First-principles data

a-TiSi2O6, reaction Si-O + NH3 → Si-NH2 + H-O of one molecule with one Si-O bond, at one 1.64 Å bond picked for a low transition state, with the attacked Si bonded to 4 O, and the leaving O to 1 Si and 1 Ti at an angle of 140° to the bond; r²SCAN+rVV10 (remark: not checked against measurements; a learned potential made the glass; other bonds change too; the search is unsure in glasses with a metal); E(pre-reaction complex) − E(empty glass) − E(free molecule): -1.21 eV
a-WO3, reaction W-O + HF → W-F + H-O of one molecule with one W-O bond, at one 1.71 Å bond picked for a low transition state, with the attacked W bonded to 5 O, and the leaving O to 1 W; r²SCAN on r²SCAN+rVV10 geometries (remark: not checked against measurements; a learned potential made the glass; its cells are open ones, with large voids; the search is unsure in glasses with a metal); E(pre-reaction complex) − E(empty glass) − E(free molecule): -0.45 eV
amorphous Si4O5N2, reaction Si-N + HBr → Si-Br + H-N of one molecule with one Si-N bond, at one 1.62 Å bond picked for a low transition state, with the attacked Si bonded to 4 N, and the leaving N to 2 Si at an angle of 142° to the bond; rev-vdW-DF2 on r²SCAN+rVV10 geometries (remark: not checked against measurements; a learned potential made the glass); E(pre-reaction complex) − E(empty glass) − E(free molecule): -0.39 eV
a-HfSiO4, reaction Si-O + H2S → Si-SH + H-O of one molecule with one Si-O bond, at one 1.61 Å bond picked for a low transition state and for a low product, with the attacked Si bonded to 4 O, and the leaving O to 1 Si and 1 Hf at an angle of 137° to the bond; rev-vdW-DF2 on r²SCAN+rVV10 geometries (remark: not checked against measurements; a learned potential made the glass; other bonds change too; the search is unsure in glasses with a metal); E(pre-reaction complex) − E(empty glass) − E(free molecule): -0.48 eV
a-InGaZnO4, reaction Zn-O + NH3 → Zn-NH2 + H-O of one molecule with one Zn-O bond, at one 1.97 Å bond picked as typical, with the attacked Zn bonded to 5 O, and the leaving O to 1 Zn and 3 In at angles of 92°, 115° and 139° to the bond; r²SCAN on r²SCAN+rVV10 geometries (remark: not checked against measurements; a learned potential made the glass; other bonds change too; the search is unsure in glasses with a metal); E(pre-reaction complex) − E(empty glass) − E(free molecule): 0.20 eV
a-Al2SiO5, reaction Si-O + HCl → Si-Cl + H-O of one molecule with one Si-O bond, at one 1.61 Å bond picked as typical, with the attacked Si bonded to 4 O, and the leaving O to 2 Si at an angle of 144° to the bond; r²SCAN+rVV10 (remark: not checked against measurements; a learned potential made the glass; other bonds change too; the search is unsure in glasses with a metal; includes a lasting rearrangement of the glass); E(pre-reaction complex) − E(empty glass) − E(free molecule): -0.39 eV
a-MgSiO3, reaction Si-O + HBr → Si-Br + H-O of one molecule with one Si-O bond, at one 1.64 Å bond picked for a low transition state, with the attacked Si bonded to 4 O, and the leaving O to 2 Si and 1 Mg at angles of 124° and 130° to the bond; r²SCAN+rVV10 (remark: not checked against measurements; a learned potential made the glass; other bonds change too; the search is unsure in glasses with a metal); E(pre-reaction complex) − E(empty glass) − E(free molecule): 0.93 eV
amorphous hydrogenated silicon-rich nitride (SiN:H) with 13 atomic percent hydrogen (simulation cell Si52N56H16), reaction Si-H + H2 → Si-H + H2 of one molecule with one Si-H bond, at one 1.48 Å bond picked as typical, with the attacked Si bonded to 1 H and 3 N, and the leaving H to 1 Si; PBE0-D3(BJ) on r²SCAN+rVV10 geometries (remark: not checked against measurements; the glass is a bond-switching model); E(pre-reaction complex) − E(empty glass) − E(free molecule): -0.15 eV
methylated silica glass (SiCOH) with three Si atoms per methyl group (simulation cell Si30C10O55H30), reaction Si-O + CH3OH → Si-OCH3 + H-O of one molecule with one Si-O bond, at one 1.63 Å bond picked for a low product, with the attacked Si bonded to 3 O and 1 C, and the leaving O to 2 Si at an angle of 151° to the bond; r²SCAN+rVV10 (remark: not checked against measurements; the glass is a bond-switching model); E(pre-reaction complex) − E(empty glass) − E(free molecule): -0.24 eV
amorphous hydrogenated silicon with 10 at.% hydrogen content (simulated as H12Si108), reaction Si-Si + CH3OH → Si-OCH3 + H-Si of one molecule with one Si-Si bond, at one 2.47 Å bond picked for a low transition state, with the attacked Si bonded to 4 Si, and the leaving Si to 4 Si at angles of 102°, 104° and 135° to the bond; rev-vdW-DF2 on r²SCAN+rVV10 geometries (remark: not checked against measurements; a learned potential made the glass; other bonds change too; some cells of the glass have a lower form); E(pre-reaction complex) − E(empty glass) − E(free molecule): -0.42 eV
borophosphosilicate glass (BPSG) with 3 B and 2 P atoms per 14 Si atoms (Si28B6P4O75 cell), reaction B-O + HBr → B-Br + H-O of one molecule with one B-O bond, at one 1.35 Å bond picked as typical, with the attacked B bonded to 3 O, and the leaving O to 1 B and 1 Si at an angle of 142° to the bond; rev-vdW-DF2 on r²SCAN+rVV10 geometries (remark: not checked against measurements; the glass is a bond-switching model); E(pre-reaction complex) − E(empty glass) − E(free molecule): 0.00 eV
a-La2Si2O7, reaction Si-O + H2 → Si-H + H-O of one molecule with one Si-O bond, at one 1.59 Å bond picked for a low transition state, with the attacked Si bonded to 4 O, and the leaving O to 1 Si and 2 La at angles of 94° and 114° to the bond; r²SCAN on r²SCAN+rVV10 geometries (remark: not checked against measurements; a learned potential made the glass; the search is unsure in glasses with a metal); E(pre-reaction complex) − E(empty glass) − E(free molecule): 0.03 eV
a-ZnSnO3, reaction Zn-O + NH3 → Zn-NH2 + H-O of one molecule with one Zn-O bond, at one 2.01 Å bond picked for a low transition state, with the attacked Zn bonded to 4 O, and the leaving O to 2 Sn and 1 Zn at angles of 98° and 132° to the bond; PBE0-D3(BJ) on r²SCAN+rVV10 geometries (remark: not checked against measurements; a learned potential made the glass; other bonds change too; the search is unsure in glasses with a metal; the energy may include a settling of the glass); E(pre-reaction complex) − E(empty glass) − E(free molecule): -0.01 eV
amorphous As2Se3, reaction As-Se + NH3 → As-NH2 + H-Se of one molecule with one As-Se bond, at one 2.43 Å bond picked for a low transition state and for a low product, with the attacked As bonded to 3 Se, and the leaving Se to 2 As at an angle of 91° to the bond; r²SCAN+rVV10 (remark: not checked against measurements; a learned potential made the glass); E(pre-reaction complex) − E(empty glass) − E(free molecule): -0.26 eV
a-Hf2Si2O5N2, reaction Hf-O + NH3 → Hf-NH2 + H-O of one molecule with one Hf-O bond, at one 2.33 Å bond picked as typical, with the attacked Hf bonded to 5 O and 2 N, and the leaving O to 1 Si and 2 Hf at angles of 87° and 108° to the bond; r²SCAN on r²SCAN+rVV10 geometries (remark: not checked against measurements; a learned potential made the glass; other bonds change too; the search is unsure in glasses with a metal); E(pre-reaction complex) − E(empty glass) − E(free molecule): 0.45 eV
amorphous Si42C10O64 cell representing H-free SiOC with 9 at.% C, reaction Si-O + HBr → Si-Br + H-O of one molecule with one Si-O bond, at one 1.63 Å bond picked as typical, with the attacked Si bonded to 4 O, and the leaving O to 2 Si at an angle of 134° to the bond; r²SCAN+rVV10 (remark: not checked against measurements; the glass is a bond-switching model); E(pre-reaction complex) − E(empty glass) − E(free molecule): -0.40 eV